Cs4AuBr7 in C2/m, monoclinic was studied in r2SCAN+rVV10, where its average Cs Bader charge equals 0.85 e, its average Au Bader charge equals 0.35 e and its average Br Bader charge equals -0.53 e. Within HSE06, Ca2AsCl in C2/c, monoclinic is found to have a calculated minimum direct band gap of 2.04 eV and a calculated band gap with SOC of 2.02 eV. Within r2SCAN, Sc6Fe2Ag in Immm, orthorhombic is found to have a bulk resistivity times mean free path along the axis where the product is largest of 33.5 ×10⁻¹⁶ Ω m² and a transport spin polarization of 23 %. Within r2SCAN+U+rVV10 shifted to the HSE06 gap, Bi2FeF8 in C2/m, monoclinic is found to have a refractive index at 589 nm at 55° to the c axis of 1.89, a RI at 589 nm (vibration direction 36° from a) of 1.90 and a refractive index at 589 nm in a direction 15° from the b axis of 1.90. Ca2GdRuO6 in Pc, monoclinic was studied in r2SCAN shifted to the HSE06 gap, where its index of refraction at 589 nm approximately perpendicular to the bc-plane equals 2.27, its index of refraction for b-polarized light (589 nm) equals 2.33 and its refractive index at 589 nm at 9° to the c axis equals 2.34. Within r2SCAN, Sr2Au4Ga3Si in P-4m2, tetragonal is found to have an interband imaginary permittivity ε″ at 3 eV of 5.6 and an interband imaginary permittivity ε″ at 5 eV of 6.0. Within r2SCAN, SrPdGe2 in R-3m, rhombohedral is found to have a bare plasma frequency ωpl of 4.47 eV, a root-mean-square Fermi velocity of 7.94 ×10⁵ m/s, a λ × ρ0 of 20.1 ×10⁻¹⁶ Ω m², a minimum plasma energy ħω_p of 3.31 eV, a maximum Drude plasma frequency of 4.94 eV and a resistivity–mean free path product along the best axis of 16.7 ×10⁻¹⁶ Ω m². SiO2 in P2_1/c, monoclinic was studied in r2SCAN, where its B0 equals 13 GPa. Experiment gives SiO2 (phase not stated) a bulk modulus of 38 GPa (silica). MnCoB2 in Amm2, orthorhombic was studied in r2SCAN, where its Mn 3d electron count per atom (filled states) equals 5.7, its barycentre of the filled part of the Mn 3d band referenced to the Fermi energy equals -3.08 eV, its Co 3d electron count per atom (filled states) equals 7.8, its barycentre of the filled part of the Co 3d band referenced to the Fermi energy equals -2.79 eV, its B 2p electron count per atom (filled states) equals 2.7 and its barycentre of the filled part of the B 2p band referenced to the Fermi energy equals -5.54 eV. Within r2SCAN+rVV10, Rb3BrCl6 in Pbam, orthorhombic is found to have a mean Bader basin volume V_Bader of Rb of 27.6 Å^3, a mean Bader basin volume V_Bader of Br of 24.0 Å^3 and a mean Bader basin volume V_Bader of Cl of 32.4 Å^3. Within r2SCAN+rVV10, C18H22N4O8 in P-1, triclinic is found to have a stiffness coefficient c44 of 14.6 GPa, a stiffness coefficient c55 of 10.8 GPa, a stiffness coefficient c66 of 5.9 GPa, a stiffness coefficient c14 of -2.9 GPa, a stiffness coefficient c15 of 10.7 GPa and a stiffness coefficient c16 of 3.6 GPa. Within r2SCAN+rVV10, Cs2Hg2SnI4 in I4/mmm, tetragonal is found to have an electric field gradient Vzz at Cs of 2.94 ×10²¹ V/m², an electric field gradient asymmetry η at the cesium nucleus of 0.00, a modulus of the cesium nuclear quadrupole coupling e²Qq/h of 0.244 MHz, a highest ν_NQR(Cs) of 0.052 MHz, an electric field gradient Vzz at Sn of -10.1 ×10²¹ V/m² and an electric field gradient asymmetry η at the tin nucleus of 0.00. MgFe4(PO4)4 in P-1 was studied in r2SCAN+U, where its volume per atom equals 13.5 Å3/atom. SrGaSbO5 in C2/c, monoclinic was studied in r2SCAN, where its energy above the ground-state hull equals 0.0 meV per atom, its E_coh per atom equals 4.94 eV per atom, its density equals 5.56 g/cm3 and its formation energy per atom including spin-orbit coupling equals -2.261 eV per atom. Within r2SCAN, BaNd2ZnO5 in I4/mcm, tetragonal is found to have a Ba 5p electron count per atom (filled states) of 5.9, an occupied Ba 5p band centre relative to the VBM of -11.07 eV, a Nd 5d electron count per atom (filled states) of 1.3, an occupied Nd 5d band centre relative to the VBM of -2.40 eV, a Zn 3d electron count per atom (filled states) of 9.9 and an occupied Zn 3d band centre relative to the VBM of -4.98 eV. Within r2SCAN, BaPd4Ga4 in I4/m, tetragonal is found to have a real permittivity ε′ at 633 nm of -8.7 and an Im(ε) at 633 nm of 15.